DFT results

Q: What does vdW-DF2 give for half-Heusler TiPdGe?
A: The lowest optical phonon frequency at Γ (imaginary shown as negative) is 172.8 cm⁻¹.

Q: What does HSE06 give for Ca2CuO3 (Immm)?
A: The lowest optical phonon frequency at Γ (imaginary shown as negative) is 162.3 cm⁻¹.